Calculated properties

r²SCAN gives BaMo2O4(AsO4)2 (P21/c) a bulk modulus of 56 GPa.
HSE06 gives α-samarium metaborate (remark: 4f levels left out) a theoretical least direct gap of 7.55 eV.
r2SCAN+rVV10 predicts that a (0001) slab of nevskite (bismuth monoselenide) has a work function of 4.90 eV.
Boltzmann equation in r2SCAN+U predicts that LiNbO3-type manganese metatitanate has a share of the lattice thermal conductivity that is tunnelling between modes at 300 K by the Boltzmann equation in r2SCAN+U of 7.32 % and a mean width of the phonons, as a share of their frequency, at 300 K by the Boltzmann equation in r2SCAN+U of 2.30 %.
r²SCAN gives the (0001) WC-type molybdenum mononitride surface (P$\bar{6}$m2) a work function of 5.80 eV. In experiments on MoN (phase not stated), the work function is 5.33 eV (capacitor top electrode material).
r2SCAN+U gives KGdCuO$_{3}$ (C2/m) (remark: with a line 84% as strong at 611 cm⁻¹) a strongest infrared line of 397 cm⁻¹.
r²SCAN gives La2Sn2O7 (Fd-3m) a lattice thermal conductivity in its best direction at 300 K by the Boltzmann equation in r2SCAN of 7.32 W/(m K).
HSE06 gives K$_{3}$Cu$_{3}$Nb$_{2}$Se$_{8}$ (C2/c) a theoretical band gap of 2.42 eV.
r2SCAN+rVV10 gives HgSi$_{8}$S (R3m) a volume of 20.9 Å³/atom.
r2SCAN+rVV10 predicts that the (01-2) surface of CuS2Br6 (P-1) has a surface energy of 0.18 J/m2.
r²SCAN predicts that RuZn$_{3}$ (I4/mmm) (treated as non-magnetic) has a density of 9.17 g/cm³, a cohesive energy of 2.83 eV/atom and a states at Fermi level of 0.439 per eV per atom.
r²SCAN gives E-phase TiNiSi a net moment of 0.00 μB/atom.
HSEsol predicts that ordered AgAlTe$_{1.5}$Se$_{0.5}$ (C2) has a theoretical least direct gap of 2.01 eV, a theoretical band gap with spin-orbit coupling of 1.85 eV, a density of 5.38 g/cm³ and an energy above competing phases of 11 meV/atom.
r2SCAN with independent particles and HSE06's gap predicts that Ti(SeO$_{3}$)$_{2}$ (P2$_{1}$/c) (gap: HSE06, wavelength: 589, thickness: 500) has a spread of the onset of absorption between polarisations of 0.16 eV, an absorption coefficient at 589 nm of 0.00 per μm, a limiting solar efficiency of a film 500 nm thick of 0.0 %, an electronic permittivity by independent particles of 4.14 and a Abbe number of 19.7.
the bands' velocities (r2SCAN, with PBEsol's spin-orbit correction) predicts that Mg$_{2}$IrCu$_{3}$ (R$\bar{3}$m) has a plasma energy in r2SCAN, with any correction for spin-orbit coupling of 4.29 eV.
r²SCAN gives Ti$_{3}$N$_{2}$ (R$\bar{3}$c) a resistivity at 300 K of a square wire 8 nm wide in r2SCAN, with any correction for spin-orbit coupling of 50.1 μΩ cm, a Drude lifetime of the electrons at 300 K in r2SCAN, with any correction for spin-orbit coupling of 12.6 fs, a phonon-limited resistivity at 77 K by Ziman's formula of 2.95 μΩ cm, a plasma energy in r2SCAN, with any correction for spin-orbit coupling of 2.93 eV, a rise of the phonon-limited resistivity with temperature at 300 K in r2SCAN, with any correction for spin-orbit coupling of 0.443 % per K and a ratio of the highest to the lowest resistivity by direction in r2SCAN, with any correction for spin-orbit coupling of 1.47.